Formula & Symmetry & Theory & Average volume per atom [Å³ per atom] \\
\hline
MoIr5RhGa & Pmmm & PET-MAD-S 1.6 (machine-learned potential) & 14.2 \\
Hf5ZrFe8In2 & C2/m & HSE06 & 15.1 \\
TiPd2Cd & P4/mmm & PBEsol & 15.9 \\
Hf4ON4 & I4/m & MACE-MPA-0 (machine-learned potential) & 12.5 \\
Sc3NiZn2 & P2/m & MACE-MPA-0 (machine-learned potential) & 17.7 \\
InAl4As4Sb & Cm & MACE-MPA-0+D3(BJ) (machine-learned potential) & 24.8 \\
Ag2Si4BiAs5 & P1 & r2SCAN & 23.7 \\
Cu2ZnSiSe2Te2 & Fmm2 & r2SCAN & 23.8 \\
Mg2Zn6SeS3Te4 & Fmm2 & optPBE-vdW & 26.2 \\
VFe2Pd6 & Fmmm & MACE-MPA-0 (machine-learned potential) & 14.5 \\
SrPdGa2Si & C2 & MS-PBEl & 19.6 \\
Ru2Ni6SiGe3 & Pm & PET-OMat-S (machine-learned potential) & 12.4 \\
Nb2Pt2S4TeSe3 & P1 & r2SCAN+D3(BJ) & 21.1 \\
AgPt3Cu2Al10 & Amm2 & EAM (force field) & 15.2 \\
Cu2AgTaSSe3 & Cm & PBEsol & 23.4 \\
La2FeCoSn2N2 & P-4m2 & MACE-MPA-0 (machine-learned potential) & 18.0 \\